DFT results

initially clean anatase TiO2(101) after adsorption of 5.2 HCl/nm², 1.16 nm² cell
functional: r2SCAN+rVV10
remark: from a provisional projection
pre-modification mean ICOHP of the back bonds to Ti that survive, at surface O that becomes bonded to 1 added H: -5.92 eV
ICOHP_avg,after of retained O–Ti back bonds for surface O coordinated by 1 added H: -3.81 eV

initially bare TiN(100), after adsorbing 11.2 H per nm², 0.71 nm² cell
functional: r2SCAN+rVV10
remark: a rebuilt layer, which a real surface needn't reach; from a provisional projection
pre-modification mean ICOHP of the back bonds to Ti that survive, at surface N that becomes bonded to 2 added H: -3.39 eV
ICOHP_avg,after of retained N–Ti back bonds for surface N coordinated by 2 added H: -3.21 eV